Calculated properties

DFT (r2SCAN) run on orthorhombic CoTe2 [Pnnm] finished: logarithmic derivative of the magnetic moment with respect to volume = 1.34, B = 74.5 GPa
r2SCAN+rVV10 run on KLiHfTe3 (potassium lithium hafnium telluride) [P2_1/m] finished: per-atom electron population of the occupied K(3p) states = 6.0, occupied K 3p band centre relative to the VBM = -14.17 eV, per-atom electron population of the occupied Hf(5d) states = 2.7, per-atom electron population of the occupied Te(5s) states = 1.8, occupied Te 5s band centre relative to the VBM = -10.60 eV, per-atom electron population of the occupied Te(5p) states = 4.8
DFT (r2SCAN) run on SrRhPdSn2 [P4/nmm] finished: L* value = 81, CIE 1976 a* coordinate = -2, yellowness (b*) = 19, chroma (C*ab) = 19
DFT (r2SCAN) run on Sr-Zn-In compound Sr12Zn5In [Immm] finished: cell volume per atom = 38.4 Å^3/atom
DFT (r2SCAN) run on CaGeP2 [C2/c] finished: average Bader volume of Ca = 14.5 Å^3, average Bader volume of Ge = 16.2 Å^3, average Bader volume of P = 29.6 Å^3
r2SCAN+rVV10 run on La2Pt2Te (lanthanum platinum telluride) [P4/mbm] finished: lanthanum 5d density of states at the Fermi energy per eV per lanthanum atom = 0.33, lanthanum 4f density of states at the Fermi energy per eV per lanthanum atom = 0.049, platinum 5d density of states at the Fermi energy per eV per platinum atom = 0.088, tellurium 5s density of states at the Fermi energy per eV per tellurium atom = 0.019, tellurium 5p density of states at the Fermi energy per eV per tellurium atom = 0.15
hybrid DFT (HSE06) run on Nd2Hf2O5S2 [I4/mmm] (remark: 4f levels left out) finished: calculated electronic band gap = 3.35 eV
DFT (r2SCAN) run on ScHfGaGe3 (scandium hafnium gallium germanide) [Amm2] finished: Drude plasma frequency = 5.10 eV, RMS Fermi velocity = 6.94 ×10⁵ m/s, ρλ = 14.0 ×10⁻¹⁶ Ω m², ωp,min = 4.05 eV, ωp,max = 5.85 eV, ρλ product along the best axis = 10.9 ×10⁻¹⁶ Ω m²
DFT (r2SCAN) run on AlTa6C3S6 [C2/m] finished: first-neighbor distance r(Ta–C) = 2.20 Å, first-neighbor distance r(Al–S) = 2.40 Å
r2SCAN+U run on Mo2O3F [Cmcm] finished: elastic stiffness constant C11 = 430 GPa, elastic stiffness constant C12 = 41.0 GPa, elastic stiffness constant C13 = 163 GPa, elastic stiffness constant C22 = 295 GPa, elastic stiffness constant C23 = 138 GPa, elastic stiffness constant C33 = 399 GPa
r2SCAN+rVV10 run on C4H6ClN3Zn [P2_1/c] finished: average partial charge on zinc by Bader partitioning = 1.23 e, average partial charge on carbon by Bader partitioning = 0.53 e, average partial charge on nitrogen by Bader partitioning = -1.03 e, average partial charge on hydrogen by Bader partitioning = 0.07 e, average partial charge on chlorine by Bader partitioning = -0.68 e
hybrid DFT (HSE06) run on Co-Ir compound CoIr3 [C2/m] finished: calculated electronic band gap = 0.00 eV
DFT (r2SCAN) run on Ti4ZnC2Sb [P-6m2] finished: average partial charge on titanium by Bader partitioning = 1.50 e, average partial charge on zinc by Bader partitioning = -0.90 e, average partial charge on carbon by Bader partitioning = -2.10 e, average partial charge on antimony by Bader partitioning = -0.89 e
DFT (r2SCAN) run on Sc3Ir6Si5 (scandium iridium silicide) [Pmmn] finished: scandium 3d density of states at the Fermi energy per eV per scandium atom = 0.54, iridium 5d density of states at the Fermi energy per eV per iridium atom = 0.28, silicon 3p density of states at the Fermi energy per eV per silicon atom = 0.22
r2SCAN+rVV10 run on C8H10N14O4 [P-1] finished: electron effective mass m* = 3.90 m_e
DFT (r2SCAN) run on Ru-Pt compound Ru3Pt2 [C2/m] finished: resistivity–mean free path product along the worst axis = 6.46 ×10⁻¹⁶ Ω m²
DFT (r2SCAN) run on ordered ScTe0.25Se0.75 [Pmmm] finished: elastic stiffness constant C44 = 24.6 GPa, elastic stiffness constant C55 = 80.8 GPa, elastic stiffness constant C66 = 24.4 GPa
r2SCAN+rVV10 shifted to the HSE06 gap run on Cs2NpI4Cl2 [C2/m] finished: refractive index (589 nm, 49° from c) = 1.92, real part of the refractive index at 589 nm with the electric field 41° off the a axis = 2.06, refractive index along the b axis at 589 nm = 2.09
DFT (r2SCAN) run on SrAu7In2Si2 (strontium gold indium silicide) [C2/m] finished: reflectance at 450 nm = 60 %, reflectance at 550 nm = 63 %, reflectance at 633 nm = 64 %, reflectance at 650 nm = 64 %
r2SCAN+rVV10 run on BiAuTe2 (bismuth gold telluride) [R-3m] finished: N(EF) including spin-orbit coupling = 0.40 per eV per atom
r2SCAN+U run on Sr3MnSb2O9 [P-3m1] finished: N(EF) including spin-orbit coupling = 0.015 per eV per atom
hybrid DFT (HSE06) run on Na2Cr2TaSe6 (sodium chromium tantalum selenide) [C2/m] finished: calculated minimum direct energy gap = 0.85 eV
r2SCAN+U shifted to the HSE06 gap run on perovskite NaCoF3 finished: direct absorption edge (α = 1 μm⁻¹) = 6.25 eV, calculated absorption onset relative to the band gap = 1.18 eV, direct absorption edge (α = 10 μm⁻¹) = 6.31 eV, absorption coefficient at 589 nm from direct transitions = 0.00 per μm, ideal solar cell efficiency η (thickness L = 0.5 μm, direct absorption) = 0.0 %
DFT (r2SCAN) run on KSc(CO3)2 [R-3] finished: cell volume per atom = 12.8 Å^3/atom